Relaxed structures from a DFT study of these cases:
- Si on Ga's site with added H near the interface of Al2O3 on GaN(0001)
- Si on Ga's site near the interface of Al2O3 on GaN(0001)

They can include metastable forms and reference structures, such as a clean host or a free molecule. Learned potentials proposed many of the starting structures, and made any amorphous part.

A periodic cell (Al52Ga74H5N75O79Si, charge +2), relaxed in r2SCAN:
286
Lattice="11.4785 0 0 -0.4415 11.47 0 -0.3313 -0.3754 23.6772" pbc="T T T"
N 7.861 5.501 0.048
N 0.797 10.091 0.043
N 8.739 2.462 0.117
N 2.526 4.01 0.076
N 10.952 4.792 0.13
N 6.541 0.175 0.241
N 0.337 1.694 0.197
N 4.749 6.268 0.177
N 6.965 8.557 0.161
N 3.908 9.365 0.187
N 1.686 7.063 0.253
N 10.042 7.836 0.298
N 9.156 10.895 0.292
Ga 5.16 1.488 0.666
Ga 2.164 2.2 0.687
Ga 7.352 3.742 0.67
Ga 4.312 4.469 0.744
Ga 2.553 10.631 0.727
Ga 8.301 0.737 0.849
Ga 10.472 3.016 0.762
Ga 1.225 5.244 0.795
Ga 9.573 6.009 0.803
Ga 6.557 6.753 0.77
Ga 3.482 7.576 0.813
Ga 0.341 8.355 0.82
Ga 5.669 9.83 0.822
Ga 10.968 11.341 0.788
Ga 8.685 9.089 0.885
N 5.185 1.446 2.672
N 2.118 2.208 2.671
N 10.497 2.981 2.724
N 7.396 3.734 2.683
N 4.307 4.494 2.717
N 1.226 5.267 2.748
N 6.532 6.792 2.741
N 2.553 10.627 2.701
N 10.958 11.381 2.747
N 8.289 0.696 2.789
N 9.612 6.025 2.766
N 3.435 7.567 2.762
N 0.352 8.326 2.765
N 8.726 9.098 2.824
N 5.65 9.858 2.77
Ga 3.432 0.939 3.33
Ga 0.357 1.717 3.326
Ga 5.64 3.221 3.324
Ga 2.55 3.983 3.349
Ga 4.763 6.275 3.346
Ga 0.812 10.105 3.348
Ga 6.505 0.189 3.359
Ga 8.723 2.492 3.364
Ga 10.94 4.756 3.381
Ga 7.84 5.502 3.358
Ga 1.672 7.045 3.385
Ga 10.06 7.809 3.388
Ga 6.955 8.571 3.4
Ga 3.872 9.359 3.361
Ga 9.18 10.892 3.386
N 6.516 0.182 5.323
N 3.414 0.928 5.316
N 0.352 1.714 5.306
N 8.732 2.47 5.336
N 5.639 3.226 5.298
N 2.536 3.99 5.321
N 10.934 4.75 5.349
N 7.85 5.519 5.322
N 4.757 6.291 5.311
N 3.865 9.356 5.335
N 0.81 10.093 5.301
N 1.655 7.048 5.355
N 10.067 7.823 5.37
N 6.967 8.594 5.359
N 9.207 10.896 5.377
Ga -0.027 -0.074 5.845
Ga 8.281 0.688 5.946
Ga 5.18 1.452 5.931
Ga 4.312 4.502 5.916
Ga 6.526 6.792 5.938
Ga 3.433 7.559 5.941
Ga 5.631 9.873 5.95
Ga 2.546 10.62 5.949
Ga 2.107 2.215 5.959
Ga 10.495 2.966 5.968
Ga 7.399 3.742 5.952
Ga 1.216 5.261 5.978
Ga 9.608 6.028 5.966
Ga 0.353 8.336 5.964
Ga 8.738 9.103 5.962
N 8.214 0.694 7.922
N 5.114 1.452 7.887
N 2.06 2.194 7.929
N 10.496 2.921 7.942
N 7.4 3.742 7.913
N 4.293 4.503 7.866
N 9.616 6.05 7.928
N 6.525 6.796 7.891
N 3.417 7.561 7.896
N 8.738 9.104 7.941
N 5.604 9.886 7.91
H 10.387 10.698 7.912
N -0.238 11.258 7.908
N 1.192 5.277 7.958
N 0.387 8.457 7.988
N 2.439 10.567 7.971
Ga 5.611 3.238 8.511
Ga 2.553 3.985 8.538
Ga 4.752 6.279 8.492
Ga 6.91 8.569 8.524
Ga 6.404 0.221 8.574
Ga 3.381 0.943 8.588
Ga 0.334 1.687 8.642
Ga 8.71 2.466 8.571
Ga 10.891 4.745 8.588
Ga 7.84 5.532 8.568
Ga 1.686 7.051 8.587
Ga 10.06 7.81 8.618
Ga 3.864 9.325 8.552
Si 0.891 10.033 8.605
Ga 8.705 10.802 8.79
N 5.612 3.25 10.436
N 4.766 6.317 10.411
N 0.802 10.023 10.383
N 6.45 0.257 10.517
N 3.376 0.924 10.526
N 8.719 2.443 10.502
N 2.583 3.972 10.491
N 7.805 5.539 10.527
N 6.967 8.673 10.451
N 3.84 9.365 10.476
N 0.315 1.616 10.604
N 10.861 4.735 10.556
N 1.687 7.03 10.556
N 10.059 7.761 10.552
N 9.156 10.881 10.594
Ga 1.211 5.209 11.014
Ga 7.37 3.729 11.061
Ga 4.359 4.556 11.081
Ga 6.489 6.86 11.094
Ga 3.482 7.58 11.106
Ga 5.607 9.925 11.096
Ga 5.106 1.535 11.194
Ga 2.101 2.213 11.189
Ga 10.456 2.926 11.168
Ga 8.738 9.071 11.159
Ga 2.543 10.61 11.184
Ga 8.208 0.708 11.264
Ga 9.526 6.01 11.303
Ga 0.329 8.22 11.254
Ga -0.519 11.263 11.258
H 8.224 0.576 12.781
O 1.109 5.016 12.835
O 6.57 7.4 12.84
O 7.302 3.343 12.869
O 4.788 4.795 12.907
O 3.876 7.521 12.894
O 5.291 10.028 12.892
O 4.704 1.975 12.962
O 1.821 2.429 13.005
O 9.053 8.932 12.951
O -0.228 10.636 13.001
O 2.521 10.794 13.039
O 10.394 3.001 13.084
O 9.032 6.117 13.143
O 0.225 7.827 13.133
Al 8.117 7.642 13.708
Al 5.602 3.321 13.764
Al 0.527 3.574 13.803
Al 5.278 8.419 13.832
Al 8.718 2.913 13.906
Al 4.043 6.077 13.921
Al 0.853 6.367 13.945
Al 4.103 10.94 13.983
Al 10.557 9.16 14.092
Al 1.118 11.091 14.277
Al 2.911 2.357 14.438
O 8.673 1.333 14.745
O -0.26 5.215 14.839
O 2.443 6.189 14.751
Al 9.367 5.736 14.934
O 6.954 8.638 14.859
O 5.57 0.491 15.001
O 4.138 3.596 14.979
O 4.232 9.449 14.987
O 0.434 0.748 15.144
O 3.114 0.673 15.123
O 5.079 6.879 15.069
O 9.658 7.627 15.099
O 6.678 2.985 15.217
O 8.98 4.03 15.188
O 0.689 9.574 15.199
O 9.443 10.253 15.196
O 1.425 3.092 15.318
Al 10.161 0.507 15.375
Al 7.053 1.18 15.599
O 7.534 5.967 15.63
Al 7.965 9.653 15.941
Al 6.499 7.334 16.141
Al 7.462 4.24 16.286
Al 4.544 0.848 16.505
Al 2.447 6.516 16.495
Al 0.667 1.996 16.617
O 7.279 11.11 16.566
Al 4.33 3.967 16.713
Al -0.126 5.123 16.654
Al 4.081 9.183 16.681
O 10.361 1.5 16.81
O 0.743 6.612 16.827
O 2.617 8.229 16.839
O 9.741 5.836 16.948
Al 0.961 9.025 16.87
Al 9.61 7.619 17.044
O 7.965 8.28 17.078
O 6.175 1.457 17.21
O 3.821 2.36 17.255
O 5.914 4.539 17.346
O 3.205 5.212 17.401
O 5.335 8.072 17.36
O 10.742 8.927 17.427
O 0.085 3.604 17.488
O 3.998 10.777 17.473
O 8.509 3.834 17.765
Al 9.554 2.464 18.018
Al 7.158 0.374 18.089
O 1.541 1.391 18.094
O 1.542 9.836 18.45
Al 9.059 5.366 18.7
O 8.512 1.193 18.754
Al 3.293 2.314 18.946
O 9.688 7.218 18.993
Al 5.072 7.686 19.073
Al 10.281 9.34 19.11
Al 1.547 -0.028 19.182
Al 5.886 4.641 19.18
O 5.919 10.807 19.264
O -0.621 11.048 19.298
Al 0.322 3.492 19.374
O 2.148 3.675 19.364
O 10.713 4.973 19.431
Al 2.925 5.328 19.375
O 4.644 6.015 19.407
O 1.66 6.647 19.436
O 3.746 8.825 19.432
O 8.69 10.136 19.374
Al 4.107 10.664 19.377
O 10.577 2.22 19.477
O 3.397 0.605 19.603
Al 1.938 8.453 19.644
Al 9.878 0.525 19.689
O 4.81 3.27 19.653
O 7.527 5.209 19.7
Al -0.206 6.679 19.823
O 6.5 8.102 19.945
Al 7.121 9.694 19.877
O 0.103 8.513 20.078
O 1.585 -0.286 21.132
O 6.73 2.084 21.347
O 0.533 3.636 21.309
O 3.039 5.152 21.303
O 3.983 10.627 21.334
O 9.335 0.645 21.421
Al 5.236 2.941 21.537
O 5.8 4.771 21.537
O 2.035 8.644 21.47
O 3.411 2.292 21.558
O 8.96 3.862 21.583
Al 7.596 5.133 21.641
O 10.776 6.322 21.56
O 7.243 9.764 21.649
Al 3.165 0.463 21.667
O 8.017 6.921 21.732
O 4.831 7.642 21.748
O 10.03 9.269 21.757
Al 0.475 9.594 21.762
Al 8.344 2.139 21.9
Al 2.235 3.649 21.853
Al 10.605 4.523 21.921
Al 6.631 8.073 21.89
Al 4.476 5.898 21.987
Al 3.662 9.003 22.003
Al 9.623 7.531 22.145
Al 8.767 10.486 22.143
H 6.248 -0.23 22.897
H -0.019 1.297 22.852
H 1.356 6.713 22.909
N 3.094 0.516 23.651
N 5.262 2.867 23.659

A periodic cell (Al52Ga74H5N75O79Si, charge +2), relaxed in r2SCAN:
286
Lattice="11.4785 0 0 -0.4415 11.47 0 -0.3313 -0.3754 23.6772" pbc="T T T"
N 7.857 5.502 0.045
N 8.739 2.462 0.12
N 2.524 4.008 0.084
N 10.949 4.791 0.131
N 0.793 10.093 0.051
N 6.539 0.173 0.236
N 0.337 1.694 0.22
N 4.746 6.269 0.174
N 6.963 8.558 0.159
N 3.904 9.366 0.189
N 1.683 7.066 0.254
N 10.041 7.836 0.298
N 9.159 10.894 0.295
Ga 5.163 1.488 0.662
Ga 2.169 2.201 0.689
Ga 7.348 3.745 0.663
Ga 4.314 4.472 0.741
Ga 2.548 10.627 0.734
Ga 8.298 0.733 0.844
Ga 10.466 3.021 0.76
Ga 1.223 5.249 0.79
Ga 9.567 6.011 0.797
Ga 6.553 6.754 0.766
Ga 3.481 7.577 0.813
Ga 0.339 8.357 0.825
Ga 5.666 9.828 0.821
Ga 10.965 11.335 0.796
Ga 8.681 9.086 0.884
N 5.188 1.443 2.668
N 2.119 2.208 2.702
N 10.497 2.981 2.748
N 7.39 3.736 2.676
N 4.307 4.496 2.714
N 1.224 5.272 2.746
N 6.529 6.792 2.735
N 2.542 10.622 2.711
N 8.287 0.692 2.781
N 9.606 6.025 2.759
N 3.432 7.567 2.762
N 0.35 8.334 2.771
N 8.724 9.098 2.818
N 5.644 9.856 2.768
N 10.955 11.393 2.777
Ga 3.448 0.923 3.328
Ga 0.356 1.72 3.265
Ga 5.636 3.219 3.322
Ga 2.554 4 3.345
Ga 4.763 6.279 3.347
Ga 6.507 0.182 3.36
Ga 8.701 2.486 3.352
Ga 10.939 4.774 3.373
Ga 7.834 5.504 3.355
Ga 1.671 7.052 3.39
Ga 10.056 7.81 3.387
Ga 6.952 8.57 3.398
Ga 3.869 9.357 3.37
Ga 0.804 10.108 3.382
Ga 9.169 10.886 3.398
N 6.53 0.169 5.318
N 3.455 0.897 5.307
N 8.689 2.463 5.315
N 5.625 3.218 5.294
N 2.543 4 5.313
N 10.934 4.768 5.336
N 7.844 5.517 5.317
N 4.757 6.295 5.308
N 6.957 8.585 5.348
N 3.855 9.355 5.339
N 0.793 10.084 5.331
N 1.656 7.038 5.356
N 10.068 7.818 5.356
N 9.181 10.871 5.362
N 0.342 1.657 5.451
Ga 5.219 1.433 5.95
Ga 4.326 4.517 5.926
Ga 8.284 0.67 5.972
Ga 2.275 2.229 5.959
Ga 10.357 3.069 5.968
Ga 7.37 3.749 5.956
Ga 1.218 5.261 5.996
Ga 9.595 6.046 5.969
Ga 6.524 6.796 5.952
Ga 3.432 7.559 5.951
Ga 0.35 8.316 5.985
Ga 8.723 9.077 5.976
Ga 5.628 9.864 5.96
Ga 2.532 10.605 5.979
Ga 10.936 11.264 6.003
H 0.386 1.905 6.45
N 8.312 0.652 7.921
N 5.158 1.425 7.896
N 2.09 2.198 7.916
N 10.526 2.921 7.924
N 7.414 3.731 7.905
N 4.309 4.504 7.867
N 9.622 6.03 7.92
N 6.537 6.809 7.895
N 3.42 7.567 7.899
N 8.752 9.082 7.925
N 5.6 9.883 7.908
N 1.204 5.281 7.962
N 0.379 8.454 7.991
N 2.384 10.577 7.978
N -0.415 11.255 8.006
Ga 5.626 3.223 8.513
Ga 4.768 6.292 8.498
Ga 6.955 8.611 8.526
Ga 6.511 0.191 8.571
Ga 3.408 0.927 8.598
Ga 8.73 2.439 8.56
Ga 2.568 3.992 8.55
Ga 10.903 4.742 8.595
Ga 7.841 5.529 8.568
Ga 1.686 7.069 8.594
Ga 10.052 7.8 8.604
Ga 3.848 9.341 8.554
Si 0.789 10.073 8.609
Ga 9.185 10.848 8.602
Ga 0.362 1.648 8.683
N 5.627 3.249 10.431
N 4.775 6.319 10.413
N 0.797 10.028 10.396
N 6.485 0.25 10.507
N 3.395 0.927 10.53
N 8.742 2.447 10.485
N 2.597 3.976 10.498
N 7.812 5.534 10.522
N 10.064 7.756 10.539
N 6.976 8.668 10.45
N 3.845 9.372 10.476
N 9.212 10.879 10.527
N 0.344 1.631 10.631
N 10.873 4.739 10.556
N 1.694 7.035 10.558
Ga 1.222 5.215 11.015
Ga 7.389 3.719 11.056
Ga 4.378 4.556 11.08
Ga 6.504 6.867 11.085
Ga 3.491 7.585 11.102
Ga 8.754 9.104 11.111
Ga 5.625 9.926 11.083
Ga 8.274 0.667 11.196
Ga 5.147 1.52 11.18
Ga 2.131 2.219 11.214
Ga 10.468 2.931 11.168
Ga 0.328 8.226 11.245
Ga 2.541 10.612 11.181
Ga 9.529 6.017 11.293
Ga -0.52 11.264 11.278
H 8.318 0.583 12.724
O 1.109 5.027 12.835
O 6.573 7.398 12.838
O 4.761 1.939 12.945
O 7.313 3.351 12.867
O 4.784 4.783 12.912
O 3.879 7.518 12.891
O 9.068 8.948 12.922
O 5.305 10.024 12.882
O 1.835 2.45 13.03
O -0.218 10.654 13.024
O 2.531 10.812 13.044
O 10.398 3.006 13.084
O 9.032 6.127 13.134
O 0.23 7.841 13.132
Al 8.128 7.665 13.68
Al 5.605 3.305 13.753
Al 0.518 3.592 13.805
Al 5.284 8.415 13.822
Al 8.722 2.909 13.899
Al 4.043 6.076 13.918
Al 0.853 6.379 13.942
Al 4.125 10.94 13.959
Al 10.563 9.175 14.078
Al 1.128 11.105 14.287
Al 2.871 2.374 14.495
O 8.668 1.331 14.743
O -0.268 5.225 14.83
O 2.442 6.192 14.753
Al 9.354 5.74 14.922
O 6.961 8.638 14.853
O 5.563 0.483 15.009
O 4.132 3.585 14.983
O 4.234 9.449 14.975
O 3.093 0.693 15.15
O 5.081 6.879 15.066
O 9.658 7.629 15.093
O 0.431 0.76 15.155
O 6.672 2.982 15.217
O 8.982 4.028 15.184
O 0.699 9.59 15.208
O 9.445 10.252 15.195
O 1.392 3.116 15.343
Al 10.155 0.506 15.373
Al 7.047 1.179 15.597
O 7.534 5.96 15.64
Al 7.966 9.653 15.939
Al 6.503 7.333 16.133
Al 7.463 4.235 16.285
Al 4.535 0.843 16.503
Al 2.441 6.508 16.499
Al 0.643 1.989 16.63
Al -0.137 5.104 16.643
O 7.278 11.109 16.567
Al 4.336 3.963 16.714
Al 4.079 9.178 16.667
O 10.345 1.479 16.824
O 0.747 6.573 16.849
O 2.61 8.226 16.843
Al 0.97 9.053 16.875
O 9.739 5.835 16.953
Al 9.616 7.619 17.03
O 7.97 8.282 17.076
O 6.166 1.455 17.21
O 3.814 2.36 17.257
O 5.916 4.533 17.351
O 3.213 5.209 17.406
O 5.334 8.072 17.355
O 10.753 8.92 17.428
O 0.045 3.59 17.502
O 3.991 10.769 17.47
O 8.506 3.831 17.768
Al 9.552 2.463 18.025
Al 7.153 0.375 18.088
O 1.531 1.396 18.106
O 1.548 9.844 18.461
Al 9.057 5.367 18.697
O 8.503 1.194 18.764
Al 3.28 2.313 18.943
O 9.691 7.223 18.998
Al 5.071 7.686 19.067
Al 10.275 9.328 19.109
Al 1.539 -0.026 19.192
Al 5.884 4.64 19.179
O 5.913 10.807 19.263
O -0.626 11.04 19.301
Al 0.312 3.486 19.382
O 2.138 3.676 19.366
Al 2.923 5.326 19.373
O 4.643 6.016 19.415
O 1.661 6.646 19.446
O 3.745 8.822 19.44
O 8.688 10.132 19.379
Al 4.1 10.662 19.37
O 10.57 2.212 19.49
O 10.702 4.968 19.455
O 3.391 0.605 19.608
Al 1.938 8.451 19.648
Al 9.871 0.517 19.69
O 4.802 3.271 19.656
O 7.525 5.21 19.702
Al -0.205 6.677 19.823
O 6.496 8.103 19.947
Al 7.115 9.695 19.876
O 0.104 8.513 20.082
O 1.578 -0.281 21.142
O 0.53 3.627 21.319
O 3.036 5.147 21.307
O 3.98 10.629 21.338
O 9.334 0.642 21.426
O 6.726 2.083 21.354
Al 5.233 2.941 21.532
O 5.798 4.77 21.539
O 2.031 8.647 21.477
O 3.408 2.29 21.567
O 8.956 3.861 21.587
Al 7.593 5.134 21.636
O 10.781 6.324 21.567
Al 3.163 0.463 21.667
O 8.017 6.921 21.733
O 7.242 9.764 21.65
O 4.829 7.644 21.753
O 10.03 9.268 21.763
Al 0.471 9.593 21.762
Al 8.344 2.138 21.898
Al 2.233 3.647 21.855
Al 10.602 4.525 21.912
Al 6.629 8.073 21.887
Al 4.474 5.899 21.982
Al 3.661 9.004 22.002
Al 9.623 7.531 22.144
Al 8.767 10.484 22.143
H 6.243 -0.234 22.891
H -0.018 1.296 22.875
H 1.351 6.72 22.91
N 3.091 0.515 23.661
N 5.259 2.867 23.658

A periodic cell (Al52Ga74H5N75O79Si, charge +2), relaxed in r2SCAN:
286
Lattice="11.4785 0 0 -0.4415 11.47 0 -0.3313 -0.3754 23.6772" pbc="T T T"
N 7.856 5.495 0.044
N 0.792 10.084 0.041
N 8.736 2.458 0.113
N 2.522 4.001 0.087
N 10.949 4.784 0.132
N 6.532 0.17 0.236
N 0.333 1.685 0.199
N 4.744 6.261 0.173
N 6.957 8.551 0.154
N 3.903 9.36 0.188
N 1.684 7.054 0.251
N 10.039 7.827 0.292
N 9.149 10.886 0.289
Ga 5.154 1.483 0.668
Ga 2.157 2.191 0.698
Ga 7.349 3.736 0.667
Ga 4.309 4.464 0.748
Ga 2.547 10.625 0.728
Ga 8.292 0.733 0.839
Ga 10.47 3.007 0.764
Ga 1.221 5.238 0.799
Ga 9.569 6 0.799
Ga 6.551 6.746 0.765
Ga 3.479 7.57 0.812
Ga 0.339 8.346 0.813
Ga 5.665 9.825 0.82
Ga 10.962 11.332 0.786
Ga 8.678 9.076 0.874
N 5.176 1.438 2.674
N 2.107 2.195 2.687
N 10.5 2.967 2.729
N 7.392 3.725 2.681
N 4.302 4.485 2.721
N 6.526 6.782 2.734
N 2.547 10.62 2.704
N 10.949 11.366 2.746
N 8.278 0.693 2.775
N 1.226 5.257 2.751
N 9.61 6.01 2.761
N 3.433 7.56 2.761
N 0.352 8.312 2.757
N 8.718 9.078 2.806
N 5.645 9.852 2.767
Ga 3.428 0.929 3.339
Ga 0.348 1.693 3.342
Ga 5.638 3.211 3.326
Ga 4.761 6.268 3.347
Ga 0.806 10.091 3.344
Ga 6.5 0.184 3.358
Ga 8.721 2.484 3.36
Ga 2.546 3.972 3.353
Ga 10.939 4.746 3.379
Ga 7.835 5.494 3.352
Ga 1.673 7.036 3.384
Ga 10.058 7.797 3.376
Ga 6.949 8.56 3.392
Ga 3.869 9.353 3.362
Ga 9.158 10.875 3.356
N 6.514 0.18 5.32
N 3.409 0.92 5.331
N 0.334 1.657 5.343
N 8.741 2.468 5.331
N 5.64 3.215 5.3
N 2.532 3.971 5.33
N 10.942 4.737 5.349
N 7.848 5.513 5.316
N 4.757 6.282 5.311
N 6.958 8.581 5.346
N 3.859 9.354 5.336
N 0.799 10.069 5.297
N 9.156 10.863 5.327
N 1.663 7.034 5.354
N 10.071 7.806 5.35
Ga 10.931 11.308 5.821
Ga 8.281 0.686 5.943
Ga 5.181 1.441 5.944
Ga 7.403 3.736 5.947
Ga 4.316 4.494 5.913
Ga 6.527 6.788 5.941
Ga 3.438 7.555 5.942
Ga 5.633 9.868 5.946
Ga 2.092 2.197 5.959
Ga 10.503 2.955 5.966
Ga 1.221 5.252 5.982
Ga 9.608 6.018 5.951
Ga 0.353 8.311 5.962
Ga 8.731 9.075 5.955
Ga 2.53 10.609 5.952
H 0.656 0.475 7.796
N 8.32 0.681 7.907
N 5.149 1.431 7.9
N 7.415 3.743 7.905
N 4.324 4.514 7.864
N 9.611 6.063 7.911
N 6.55 6.825 7.89
N 3.435 7.569 7.896
N 8.776 9.115 7.913
N 5.617 9.892 7.899
N -0.376 11.114 7.904
N 2.076 2.202 7.953
N 10.504 2.991 7.95
N 1.213 5.275 7.967
N 0.402 8.408 7.987
N 2.397 10.57 7.973
Ga 5.633 3.229 8.505
Ga 4.787 6.303 8.49
Ga 6.974 8.625 8.512
Ga 3.874 9.342 8.544
Ga 6.515 0.203 8.555
Ga 3.408 0.928 8.61
Ga 8.722 2.465 8.564
Ga 2.606 4.021 8.552
Ga 10.888 4.82 8.598
Ga 7.841 5.54 8.561
Ga 1.711 7.049 8.593
Ga 10.055 7.818 8.595
Si 0.849 9.985 8.607
Ga 9.173 10.884 8.579
Ga 0.395 2.068 8.843
N 5.634 3.26 10.425
N 4.79 6.329 10.409
N 6.997 8.684 10.439
N 0.816 10.022 10.387
N 6.505 0.256 10.494
N 3.403 0.932 10.543
N 8.747 2.461 10.494
N 2.608 3.984 10.508
N 7.822 5.546 10.518
N 10.076 7.77 10.534
N 3.862 9.379 10.47
N 9.242 10.9 10.498
N 10.878 4.76 10.565
N 1.708 7.038 10.561
N 0.357 1.683 10.694
Ga 1.232 5.224 11.027
Ga 7.39 3.735 11.058
Ga 4.394 4.57 11.083
Ga 6.518 6.884 11.077
Ga 3.505 7.592 11.099
Ga 8.772 9.124 11.099
Ga 5.643 9.934 11.076
Ga 8.288 0.677 11.189
Ga 5.172 1.525 11.17
Ga 10.441 2.972 11.225
Ga 0.338 8.224 11.25
Ga 2.561 10.614 11.187
Ga 2.18 2.235 11.274
Ga 9.53 6.039 11.298
Ga -0.499 11.272 11.259
H 8.345 0.558 12.714
O 1.103 5.036 12.844
O 6.584 7.415 12.828
O 4.795 1.934 12.929
O 7.312 3.371 12.867
O 4.775 4.787 12.919
O 3.883 7.526 12.888
O 9.08 8.965 12.911
O 5.316 10.03 12.875
O -0.204 10.672 13.008
O 2.54 10.826 13.047
O 1.842 2.473 13.072
O 10.385 3.025 13.117
O 9.034 6.14 13.137
O 0.236 7.853 13.136
Al 8.137 7.685 13.675
Al 5.599 3.305 13.755
Al 0.504 3.617 13.834
Al 5.293 8.418 13.819
Al 8.695 2.923 13.923
Al 4.04 6.087 13.921
Al 0.85 6.389 13.952
Al 4.14 10.94 13.95
Al 10.569 9.192 14.076
Al 1.132 11.133 14.288
Al 2.84 2.396 14.562
O 8.655 1.333 14.738
O -0.274 5.231 14.833
O 2.441 6.201 14.758
O 6.967 8.647 14.848
Al 9.345 5.752 14.932
O 5.547 0.494 15.012
O 4.133 3.583 14.994
O 4.241 9.453 14.97
O 0.415 0.784 15.14
O 5.089 6.889 15.055
O 9.659 7.641 15.09
O 3.067 0.707 15.17
O 6.682 2.987 15.213
O 8.984 4.037 15.202
O 0.694 9.618 15.205
O 9.442 10.26 15.187
Al 10.143 0.514 15.366
O 1.368 3.141 15.381
Al 7.037 1.18 15.601
O 7.529 5.963 15.642
Al 7.966 9.661 15.941
Al 6.505 7.341 16.131
Al 7.461 4.241 16.298
Al 4.524 0.844 16.511
Al 2.429 6.508 16.509
Al 0.619 1.98 16.645
O 7.271 11.115 16.565
Al 4.34 3.968 16.727
Al -0.155 5.088 16.65
Al 4.072 9.176 16.663
O 10.329 1.458 16.832
O 2.592 8.234 16.829
O 0.742 6.541 16.868
Al 0.97 9.094 16.878
O 9.729 5.843 16.95
Al 9.619 7.626 17.034
O 7.97 8.287 17.073
O 6.158 1.458 17.212
O 3.805 2.364 17.261
O 5.328 8.07 17.349
O 5.918 4.533 17.359
O 3.219 5.216 17.406
O 10.757 8.928 17.426
O -0.007 3.569 17.51
O 3.983 10.767 17.465
O 8.505 3.835 17.776
Al 9.562 2.473 18.031
Al 7.152 0.383 18.092
O 1.518 1.39 18.104
O 1.549 9.855 18.463
Al 9.053 5.373 18.702
O 8.499 1.205 18.766
Al 3.283 2.319 18.954
O 9.692 7.233 18.996
Al 5.067 7.685 19.064
Al 10.268 9.325 19.114
Al 1.532 -0.021 19.202
Al 5.884 4.643 19.193
O 2.128 3.68 19.347
O 5.907 10.809 19.258
O -0.632 11.036 19.308
Al 0.305 3.487 19.394
O 10.703 4.975 19.443
Al 2.921 5.325 19.377
O 4.64 6.016 19.416
O 1.665 6.649 19.447
O 3.742 8.822 19.427
O 8.678 10.134 19.365
Al 4.094 10.662 19.368
O 10.57 2.208 19.503
O 3.389 0.609 19.603
Al 1.938 8.453 19.647
Al 9.864 0.516 19.688
O 4.797 3.274 19.656
O 7.525 5.215 19.705
Al -0.202 6.679 19.821
O 6.493 8.102 19.939
Al 7.109 9.696 19.872
O 0.106 8.514 20.078
O 1.576 -0.281 21.14
O 6.724 2.086 21.347
O 0.531 3.635 21.317
O 3.035 5.14 21.305
O 3.975 10.626 21.332
O 9.323 0.636 21.421
Al 5.23 2.939 21.54
O 5.796 4.768 21.533
O 2.032 8.647 21.472
O 3.402 2.29 21.559
O 8.957 3.861 21.584
Al 7.594 5.131 21.642
O 10.779 6.323 21.561
O 7.234 9.761 21.644
Al 3.16 0.461 21.671
O 8.013 6.919 21.73
O 4.825 7.64 21.747
O 10.023 9.264 21.751
Al 0.47 9.591 21.76
Al 8.341 2.136 21.895
Al 2.23 3.645 21.868
Al 10.601 4.524 21.922
Al 6.624 8.069 21.884
Al 4.471 5.895 21.983
Al 3.659 9.002 22.004
Al 9.62 7.527 22.14
Al 8.759 10.48 22.141
H 6.232 -0.234 22.891
H -0.018 1.29 22.854
H 1.355 6.7 22.907
N 3.088 0.511 23.655
N 5.256 2.862 23.659
